{"compound": "LaTaN2O", "space_group": "Fmmm", "method": "HSE06", "R at 589 nm [%]": 26.93, "refractive index at 589 nm": 3.104, "absorption index k at 589 nm": 0.388, "refractive index at 193 nm": 2.243, "absorption index k at 193 nm": 1.349}
{"compound": "NiMg2Br6", "space_group": "C2/m, no. 12", "system": "freestanding sheet, 1 layer", "method": "HSE06+D3", "average nearest-neighbor distance [Å]": 2.612, "thickness excluding van der Waals radii [Å]": 3.026, "unit cell dimension a [Å]": 3.775, "b [Å]": 19.63}